At the r2SCAN+rVV10 level, the Cu1 Ge4 Hf2 (010) surface (space group Cmcm) shows an electron work function of 4.36 eV.
At the r2SCAN+U+rVV10 level, Cl4 Mn1 Zn1 (space group P21/c) shows a highest magnetic moment on any atom of 4.45 μ_B, a spontaneous magnetization of 0.00 T and an energy change from FM to the most stable non-FM ordering of -7 meV per magnetic atom.
According to r2SCAN, Nb13In3 (space group Fm-3) (spin-orbit: if heavy) has a phonon-limited resistivity at 300 K along the most conductive direction (r2SCAN, with any spin-orbit correction) of 142.23 μΩ cm, a ratio of worst-direction to best-direction resistivity in r2SCAN, after any SOC correction of 1.00, a Ziman resistivity ρ_e-ph at T = 77 K (r²SCAN plus SOC correction, if any) of 24.37 μΩ cm, a temperature coefficient of the phonon-limited resistivity at 300 K of 0.355 % per K, a Drude momentum relaxation time of electrons at 300 K in r2SCAN, with any spin-orbit coupling correction included of 3.7 fs and a ħω_p (r2SCAN, incl. any SOC correction) of 3.04 eV.
According to r2SCAN+rVV10, Ge1 Mg1 Pt2 (space group Pnma) has a calculated VBM–CBM gap of 0.00 eV.
At the r2SCAN+rVV10 level, Na2MgSn2S6 (space group C2/m) shows an incompressibility of 43 GPa.
According to HSE06, As1 Cd1 P1 (space group Pna21) has a cell volume per atom of 25.4 Å^3/atom.
According to r2SCAN, the Cu1 Dy3 O1 (023) surface (space group Cmcm) has a surface formation energy of 1.23 J/m^2.
At the r2SCAN level, Ac5 O12 Pt2 (space group C2/m) shows an enthalpy of formation of -2.67 eV/atom.
According to r2SCAN, NiSbS (space group P213) has an enthalpy of formation of -0.35 eV/atom.
According to BSE on r2SCAN, Mg1 O8 Zn7 (space group P3m1) has an O K-edge XLD of 0.77 Mb and a BSE core-exciton binding energy of the first O K-edge peak of -2.4 eV.
At the strained cells' levels (r2SCAN, without spin-orbit coupling) level, Zn2TeS (space group I-42d) (temperature: 600, bands: hse06, carriers: holes, doping: 19) shows a valence-band deformation potential of 1.9 eV.
According to r2SCAN+rVV10, AgCu2PS4 (space group Pmn21) has a G-modulus of 27 GPa and a Young's modulus of elasticity of 74 GPa.
According to r2SCAN, Ag1 Cu1 Ni1 O4 Sn1 (space group P2/m) has a G-modulus of 42 GPa and a Young's modulus of elasticity of 114 GPa.
According to DD-RSH-CAM with spin-orbit coupling, lutetium carbodiimide (space group R-3c) has a calculated DD-RSH-CAM minimum direct gap minus fundamental gap of 0.11 eV.
At the HSE06+D3 level, chromium trioxide (space group Ama2) shows a net spin moment of 0.00 μB/atom.
At the r2SCAN's bands fitted to HSE06's (with spin-orbit coupling) level, thallium bismuth sulfide (space group R-3m) shows a bandgap of the input band structure (HSE06 with SOC) of 0.38 eV.
At the the Bethe-Salpeter equation (on r2SCAN's bands) level, Ge1 Mg2 S4 (space group Pnma) shows a BSE binding energy of the lowest singlet exciton of 0.412 eV, a singlet–triplet exchange splitting of the lowest exciton of 182.8 meV and an offset above S_1 of the lowest singlet exciton that is not optically dark of 205 meV.
According to r2SCAN, Hf3NbC4 (space group R-3m) has a G-modulus of 206 GPa and a Young's modulus of elasticity of 489 GPa.
According to r2SCAN with the gap of HSE06, with independent particles, Be1 N4 Si2 Zn1 (space group Pc) has an imaginary part of the film's refractive index at 193 nm of 0.04 and a film n at 193 nm of 2.62.
At the PBEsol level, silver metasilicate (space group P212121) shows a ρ_calc of 6.13 g/cm3 and an energy above the convex hull of competing phases of 54 meV/atom. In experiments on it, the density is 6070 kg/m³, or 6.07 g/cm³ (orthorhombic).
According to BSE on r2SCAN, hafnon (hafnium silicate) has an O K-edge XLD of 0.89 Mb and a BSE core-exciton binding energy of the first O K-edge peak of 0.2 eV.
At the r2SCAN level, Ge3 Hf5 (space group I4/mcm) shows a v_F (rms) of 2.93 10⁵ m/s, a plasma energy along the a direction of 1.75 eV, a b-axis plasma energy ħω_p of 1.75 eV and a c-axis plasma energy ħω_p of 3.28 eV.
According to Boltzmann equation in r2SCAN+U, Cu6CrO8 (space group Fm-3m) has an off-diagonal share of the phonon thermal conductivity at 300 K in an r2SCAN+U BTE calculation of 2.59 % and a r2SCAN+U BTE mode-averaged phonon linewidth normalized by frequency at 300 K of 1.37 %.
According to HSEsol, Tl3Cu3Ta2S8 (space group C2) has a cell volume per atom of 24.5 Å^3/atom.
According to derived from AMSET without the carriers' screening of phonons (r2SCAN's bands fitted to HSE06's, with spin-orbit coupling), and from the phonons' Boltzmann equation (r2SCAN), Cu1 Ga1 Se4 Sn1 (space group I-4) has a peak n-type ZT at 300 K with the calculated lattice thermal conductivity of 0.0262.
At the r2SCAN level, Ca1 N2 Ti1 (space group R-3m) shows a ρ_calc of 4.18 g/cm3 and a cohesive energy of 5.69 eV/atom.
According to r2SCAN with independent particles and HSE06's gap, where absorption reaches 1 per μm, lithium indium oxide (space group I41/amd) (remark: by direct transitions alone, 0.82 eV above the indirect gap) has a threshold energy hν for an absorption coefficient of 1 per micron of 4.44 eV.
At the r2SCAN+rVV10 level, As2 Mg1 Sn2 (space group Cmc21) shows a net spin moment of 0.00 μB/atom.
At the r2SCAN level, the Au3 Pd4 (112) surface (space group C2/m) shows a surface formation energy of 1.28 J/m^2.
At the Boltzmann equation in the hybrid HSE06 level, CuBS2 (space group I-42d) (temperature: 300) shows an average lattice thermal conductivity at 300 K from the Boltzmann transport equation (HSE06) of 10.84 W m-1 K-1, a lattice contribution to the thermal conductivity at 300 K, minimized over direction (Boltzmann equation, HSE06 hybrid functional) of 10.24 W m-1 K-1, a ratio of κ_L along the most conductive direction to that along the least conductive at 300 K (Boltzmann transport, HSE06) of 1.18, a mean frequency-normalised phonon linewidth at 300 K from HSE06 Boltzmann transport of 1.78 % and a HSE06 BTE fraction of phonon thermal conductivity arising from intermode tunneling at 300 K of 2.17 %.
At the HSE06 level, Li1 Rh1 S2 (space group R-3m) shows a calculated direct band gap of 2.23 eV.
According to r2SCAN, the Ag1 Co1 F6 (010) surface (space group P-1) has a surface formation energy of 0.15 J/m^2.